Computed values

Crystal & Space group & Theory & Result \\
\hline
SrAg$_2$SnSe$_4$ & I222, No. 23 & r²SCAN+rVV10 & rms displacement along one axis at 0 K (Ag) 0.054 Å; rms displacement along one axis at 0 K (Sr) 0.053 Å; rms displacement along one axis at 0 K (Sn) 0.040 Å; rms displacement along one axis at 0 K (Se) 0.048 Å \\
AgSn$_2$As$_3$ & Cc, No. 9 & r²SCAN+rVV10 & rms displacement along one axis at 0 K (Ag) 0.050 Å; rms displacement along one axis at 0 K (Sn) 0.041 Å; rms displacement along one axis at 0 K (As) 0.045 Å \\
SrCu$_2$SiS$_4$ & I$\bar{4}$2m, No. 121 & r2SCAN & rms displacement along one axis at 0 K (Sr) 0.047 Å; rms displacement along one axis at 0 K (Cu) 0.058 Å; rms displacement along one axis at 0 K (Si) 0.047 Å; rms displacement along one axis at 0 K (S) 0.053 Å \\
Cu$_2$CdSiTeS$_3$ & Cm, No. 8 & r2SCAN & rms displacement along one axis at 0 K (Cu) 0.054 Å; rms displacement along one axis at 0 K (Cd) 0.046 Å; rms displacement along one axis at 0 K (Si) 0.048 Å; rms displacement along one axis at 0 K (Te) 0.038 Å; rms displacement along one axis at 0 K (S) 0.051 Å \\
SbP5 & Cm & r²SCAN+rVV10 & rms displacement along one axis at 0 K (Sb) 0.045 Å; rms displacement along one axis at 0 K (P) 0.055 Å \\
RuIrF6 & P312 & r2SCAN & rms displacement along one axis at 0 K (Ru) 0.032 Å; rms displacement along one axis at 0 K (Ir) 0.027 Å; rms displacement along one axis at 0 K (F) 0.059 Å \\
YAgCr$_2$O$_8$ & I$\bar{4}$m2, No. 119 & r2SCAN & rms displacement along one axis at 0 K (Ag) 0.044 Å; rms displacement along one axis at 0 K (Y) 0.037 Å; rms displacement along one axis at 0 K (Cr) 0.040 Å; rms displacement along one axis at 0 K (O) 0.067 Å \\
In$_2$IrO$_6$ & P4$_2$/mnm, No. 136 & r2SCAN & rms displacement along one axis at 0 K (In) 0.034 Å; rms displacement along one axis at 0 K (Ir) 0.025 Å; rms displacement along one axis at 0 K (O) 0.056 Å \\